| crystal | space group | system | functional | remark | result |
|---|---|---|---|---|---|
| Pd (palladium) | Fm-3m, cubic | stretched along [111], otherwise unconstrained | RPBE | the same calculation in r2SCAN missed its lab check; in r2SCAN an instability sets in before the peak | ideal strength in tension (first peak of the true stress vs. strain curve) 18.9 GPa |
| monoclinic ZrO<sub>2</sub>(001) hydroxylated to 7.5 bridged OH groups/nm² | - | surface O atom (bonded to 2 Zr, and to Zr of the adsorbate; 0.6 Å below the adsorbate-free surface's top heavy atom; one of 2 alike) beside the adsorbed product of the step O-H* + ZrCp(NMe2)3 → O-Zr(C5H5)(NMe2)2* + HNMe2, coverage 0.93 × 10¹⁴ cm⁻² | r2SCAN ΔSCF on r2SCAN+rVV10 geometries | its lab check passed, but had no case like this; the product may have lower forms | binding energy E<sub>b</sub> of the oxygen 1s level with respect to the vacuum level of the surface without adsorbates (calibrated to one measured line) 534.61 eV; O 1s CLS relative to the substrate component -0.42 eV; O 1s BE shift from the substrate line (initial-state part only) -0.43 eV; O 1s final-state shift vs. the substrate line 0.01 eV |
| the gas-phase dissociative electron attachment e⁻ + SiMe3(CF3) → SiMe3⁻ + CF3 | - | - | CCSD(T)//ωB97X-D3(BJ) | not checked against measurements | thermochemical threshold at 0 K 3.14 eV |
| α-quartz silicon dioxide | P3<sub>2</sub>21, trigonal | Zr<sub>Si</sub>–Cu<sub>i</sub> complex, most stable geometry for each charge state | DD-r2SCAN | not checked against measurements | lowest principal elastic dipole moment at charge +1 and E<sub>F</sub> = E<sub>v</sub> (positive sign: defect expands the lattice) 1.6 eV; median eigenvalue of P<sub>ij</sub> for q = +1 and E<sub>F</sub> = E<sub>v</sub> (positive = lattice expansion) 4.6 eV; largest principal value of the elastic dipole tensor in charge state +1 with the Fermi level at the VBM (positive for lattice expansion) 13.1 eV |
| Ni-site Au in amorphous Ni<sub>55</sub>W<sub>45</sub> | - | averaged over sites | r²SCAN | this method missed its lab check; a learned potential made the glass; some hops end in hardly any well; only 1 site gave a value; sites were chosen for an easy hop of the host's atom | relative activation energy for vacancy hopping vs Ni (barrier difference less binding) 0.06 eV |
| HfZrO<sub>4</sub> (HZO) | Pc, monoclinic | Sc<sub>Hf</sub>–V<sub>O</sub> complex, polar orthorhombic phase, Hf and Zr in alternate (001) planes, charge +2, spin 1/2, on the O site with 2 Hf and 1 Zr at a mean 2.11 Å, about C1 symmetry, nucleus: Sc with 6 O at 2.05 to 2.24 Å, part of the defect, 2.24 Å from the atom with the most spin | r2SCAN on HSE06 geometries | transition-metal guests' couplings missed their lab check | scandium-45 isotropic hyperfine constant -10.5 MHz; axial anisotropic part b of the scandium-45 hyperfine tensor (A∥ = a + 2b) 0.93 MHz |
| pristine bixbyite In<sub>2</sub>O<sub>3</sub>(111) | - | band of the symmetric Mo-O stretch of O bonded to In and Mo (one mode per cell) at the reacting site after the step MoO2Cl2 → MoO2Cl* + Cl*, A<sub>cell</sub> = 1.8 nm² | r2SCAN+rVV10 | other bonds also changed, which the equation doesn't show; noisy force constants; the product may have lower forms | axial component of the bond's Cartesian interatomic force constant 38.9 eV/Å² |
| reconstructed β-Si<sub>3</sub>N<sub>4</sub>(0001) surface, free of adsorbates | - | one impact of a neutral 5 eV H atom, perpendicular impact on a slab at 0 K, lateral offsets of 1.78 Å from N lying 0.8 Å below the uppermost host atom and 0.46 Å from Si lying 1.9 Å below it, depth negative above that atom | r2SCAN molecular dynamics | one trajectory, not a mean | increase in potential energy at t = 0.3 fs -0.06 eV; increase in potential energy at t = 2.3 fs -0.09 eV; increase in potential energy at t = 4.3 fs 0.01 eV; increase in potential energy at t = 6.4 fs 0.75 eV; increase in potential energy at t = 8.7 fs 4.15 eV; increase in potential energy at t = 10 fs 2.62 eV |
| amorphous 10:1:1 indium-gallium-zinc oxide | - | O atom (bonded to 3 In and 1 Zn; 2.81 Å from the defect) at an O vacancy holding one H (charge +1; as H on metal; the missing O was bonded to 3 In and 1 Ga; nearest metals Ga at 1.8 Å, In at 2.2 Å, In at 2.5 Å, In at 2.8 Å and In at 3.6 Å) | HSE06 on r2SCAN geometries | such values missed their lab check; a learned potential made the glass; the structure isn't a minimum in HSE06 | oxygen-17 quadrupolar coupling C_Q 1.40 MHz |
| diamond(111), with one H on each top C atom, after adsorbing 2.3 H per nm² | - | removal of one surface atom as CH2(g), A = 0.88 nm² per surface cell | rev-vdW-DF2//r2SCAN+rVV10 | not checked against measurements; a rebuilt layer, which a real surface needn't reach; an upper bound | energy required for removal at the least strongly held site found, any ligands being taken from the surface 5.89 eV |
| wurtzite beryllia | - | B<sub>Be</sub> defect, spin-polarized, total moment 0 μB at charge state +1 and 1 μB at charge state 0 | HSE | one charge is never the lowest (negative U); from an extrapolated curve; such values missed their lab check | lattice relaxation energy in charge state 0, starting from the relaxed structure of charge state +1 3.48 eV |
| gas-phase dissociative electron attachment e⁻ + P(NH2)(NHtBu)2 → P(NHtBu)2⁻ + NH2 | - | - | PBE0-D3(BJ)//ωB97X-D3(BJ) | not checked against measurements | thermochemical threshold at 0 K 2.77 eV |
| a bilayer of WSiGeN4 (N-Si-N-W-N-Ge-N from the bottom) on WSi2N4 in AbBcBbA BcCaCcB stacking | - | sites lettered from the bottom, anions in capitals, strained to a common lattice | DFT-LDA | not checked against measurements | interlayer spacing d (between the facing atomic planes) 2.995 Å; potential step ΔV (upper minus lower vacuum) -384.2 mV; wavenumber of the rigid-layer shear mode 14.1 1/cm; layer-breathing phonon frequency with the layers treated as rigid 22.8 1/cm |
| gaseous NMe2⁺ | - | singlet, rearranged, cation of: dimethylaminyl radical | ωB97X-D3(BJ) | - | vibrational zero-point energy 2.267 eV |
| SiC (silicon carbide) | P6<sub>3</sub>mc, hexagonal | As on Si's site at the Si core of the basal 90° Shockley partial, 4H polytype, Burgers vector 1/3⟨1-100⟩, line along ⟨11-20⟩, glide plane (0001), core structure: glide set, with the single-period reconstruction, one defect per 12.3 Å of line | r²SCAN | not checked against measurements | Fermi level above the bulk VBM at which the defect at the core changes between charge states +1 and 0 1.36 eV; Fermi level above the bulk VBM at which the defect at the core changes between charge states 0 and -1 1.62 eV |
| aqueous Ge(OH)F<sub>2</sub>-OSiH<sub>3</sub> + HF reaction (Ge–O cleavage, SiGe oxide cluster model) | - | plus 3 explicit H2O, etchant conc. 1 M, proceeding associatively | PBE0-D3(BJ)/SMD//B3LYP-D4 | this method missed its lab check | Gibbs free energy change at 25 °C on going from the separated reactants to transition state 4 (breaking of the Ge-O bond) 17.6 kJ mol⁻¹; ΔG of the product complex vs. separated reactants (25 °C) -5.4 kJ mol⁻¹ |
| A-lanthanum(III) oxide | - | N<sub>O</sub> defect, total magnetic moment 1 μB for q = +4 and 2 μB for q = +3, metastable configuration at q = +4 | DD-r2SCAN | may be a broken-symmetry spin state; one charge is never the lowest (negative U); the host also self-traps holes; such barriers missed their lab check, and real ones can be far lower | classical hole-capture energy barrier from the crossing of the configuration-coordinate curves, initial charge +3 0.03 eV; hole capture barrier from Marcus theory (initial charge state +3) 0.03 eV |
| Mo<sub>3</sub>Si (trimolybdenum silicide) | Pm-3n, cubic | Co<sub>Si</sub> defect | r²SCAN | - | Co Bader charge -0.39 e; Co magnetic moment 1.62 μ_B; defect relaxation volume -0.1 Å³; nearest Co–Mo separation 2.72 Å |
| monoclinic hafnium dioxide | P2<sub>1</sub>/c, monoclinic | In<sub>Hf</sub>–Nb<sub>Hf</sub> complex, charge 0, atom: O with 1 Nb at 1.88 Å, 1 Hf at 2.13 Å and 1 In at 2.31 Å, 1.9 Å from the defect | r²SCAN | - | ground-state partial charge on oxygen from Bader analysis -1.19 e; Bader charge difference Δq of O (defective minus pristine crystal) 0.10 e |
| ZrSSe (S-Zr-Se from the top) on ZrSe<sub>2</sub> in the AbC AbC stacking | - | stacking order: bottom → top, anions: uppercase, in-plane lattices: strained to match | HSE06 on r2SCAN+rVV10 geometries | not checked against measurements | calculated energy gap 1.06 eV |
| a bilayer of MoSSe (S-Mo-Se from the bottom) on MoSSe (Se-Mo-S from the bottom) in AbA BcB stacking | - | at +4% biaxial strain, sites lettered from the bottom, anions in capitals | rev-vdW-DF2 | not checked against measurements | potential step ΔV (upper minus lower vacuum) -85.0 mV; wavenumber of the rigid-layer shear mode 20.8 1/cm; layer-breathing phonon frequency with the layers treated as rigid 35.0 1/cm; VB1–VB2 splitting at K 89 meV; ⟨φ⟩_top − ⟨φ⟩_bottom (layer averages of the electrostatic potential at the atoms) -84.2 mV |
| amorphous InGaZnO4 with 6.9 OH per nm² | - | band of the antisymmetric Zn-O stretch of O bonded to Hf and two Zn (one mode per cell) at the reacting site before the step O-H* + O-HfCl3* → (O)2HfCl2* + HCl (earlier: HfCl4 binds at O-H and loses Cl as HCl), 1.2 nm² cell | r2SCAN+rVV10 | not checked against measurements; one small patch, and a learned potential made the glass; less sure, as it couples to atoms that were held | IR band intensity per simulation cell (electric field along the surface normal) 0.8 km/mol |
| SiH<sub>3</sub>CH<sub>3</sub>* dissociation to CH<sub>3</sub>* and SiH<sub>3</sub>* on the Si-terminated CoSi<sub>2</sub>(111) surface at a precoverage of 9.9 Cl nm⁻² | - | lateral cell area: 1.12 nm² | harmonic transition-state theory on RPBE//rev-vdW-DF2 | the surface itself rearranges; the layer has a lower arrangement that the search missed; may include a further rebuilding of the surface; no saddle, and the path may rise further; the reactant is unbound in this method, so this means little | base-10 logarithm of the forward reaction rate constant in s⁻¹ at 200 °C -21.0; base-10 logarithm of the forward reaction rate constant in s⁻¹ at 300 °C -14.7; base-10 logarithm of the forward reaction rate constant in s⁻¹ at 400 °C -10.3 |
| GaN (gallium(III) nitride) | P6<sub>3</sub>mc, hexagonal | Fe on Ga's site at the threading edge (a-type) dislocation, Burgers vector 1/3⟨11-20⟩, line along [0001], glide plane (1-100), core structure: 8 ring, one defect per 10.4 Å of line | r²SCAN | - | nearest-neighbour distance of Fe in the bulk, charge state 0 1.97 Å; q_Löwdin(Fe), bulk, defect charge 0 1.57 e; local magnetic moment of Fe in the bulk host, charge state 0 (Hirshfeld partitioning) 3.91 μ_B; ΔV<sub>rel</sub> (bulk, q = 0) 0.9 Å³ |